| crystal | theory | remark | 0 K thermochemical threshold energy [eV] |
|---|---|---|---|
| gas-phase dissociative ionization e⁻ + Ru(NMe2) → Ru + NMe2⁺ (rearranged) + 2 e⁻ | PBE0-D3(BJ)//ωB97X-D3(BJ) | not checked against measurements; an atom's spin-orbit lowering may be too small | 8.08 |
| gas-phase ion-pair formation e⁻ + LaH(iPr)2 → LaH(iPr)⁺ + iPr⁻ + e⁻ | ωB97M-V//ωB97X-D3(BJ) | not checked against measurements | 7.74 |
| gas-phase dissociative ionization e⁻ + SnMe(NMe2)2 → SnMe(NMe2) + NMe2⁺ (rearranged) + 2 e⁻ | ωB97M-V//ωB97X-D3(BJ) | not checked against measurements | 6.77 |
| gas-phase dissociative electron attachment e⁻ + SeMe(NHtBu) → SeMe + NHtBu⁻ | r2SCAN-D4//ωB97X-D3(BJ) | not checked against measurements | 1.48 |